First-principles data

* CoFeHfTa (F-43m, No. 216): r²SCAN formation energy from the elements -0.18 eV per atom
* SrMnBi2 (I4/mmm): r2SCAN+rVV10 interband ε_2 at 0.5 eV 10, interband ε_2 at 0.75 eV 8.3, interband ε_2 at 1 eV 5.1, interband ε_2 at 1.25 eV 5.2, interband ε_2 at 1.5 eV 5.9, interband ε_2 at 2 eV 8.0
* Sr2Au3Zn5 (P-4m2): r²SCAN volume 21.0 Å3/atom
* GdN3Zn3 (P6_3/mmc, No. 194): r²SCAN electron mass m* in the basal (ab) plane 0.16 m0, electron effective mass along the c axis 0.20 m0
* AsGeNi6 (P4/mmm, No. 123): r²SCAN shear modulus μ 86.2 GPa, E 228 GPa, Poisson ratio 0.32, theoretical density 9.35 g/cm^3, modulus of hydrostatic compression 210 GPa, universal elastic anisotropy (A_U) 0.11
* C2MnNiY (I-4m2, No. 119): r²SCAN colour parameter L* 76, redness (a*) -8, b* (CIELAB color) 6, CIELAB chroma 10
* CsGaH4 (P4_2/nmc, No. 137): r²SCAN number of 1s electrons per hydrogen atom in filled states 1.2, centroid of the occupied H 1s PDOS (E_VBM = 0) -1.23 eV
* C6H9ClN2O6P2 (P-1, No. 2): r2SCAN+rVV10 mean atoms-in-molecules (AIM) charge on C 0.15 e, mean atoms-in-molecules (AIM) charge on H 0.40 e, mean atoms-in-molecules (AIM) charge on P 3.66 e, mean atoms-in-molecules (AIM) charge on O -1.51 e, mean atoms-in-molecules (AIM) charge on N -1.32 e, mean atoms-in-molecules (AIM) charge on Cl -0.12 e